Simulation summary

r2SCAN meta-GGA run on vacant Ge site near the boundary between GeO2 and a Ge(001) substrate, 0.9 Å into the Ge from interface 1, at a site bonded to 2 Ge + 2 O (remark: one site in one model; shallow levels aren't counted; the defect moves or rebonds away from this site; includes a wider rearrangement of the stack) finished: thermodynamically stable charge state across the entire band gap of Ge = 0.00 e